When Ge3N4 (phase not stated) is measured, the formation enthalpy is -15.1 kcal/mol (298 K).
Q: What does GGA-PBEsol give for β-Ge3N4 (P63/m, #176) (remark: doubtful)?
A: The formation energy is -0.21 eV per atom.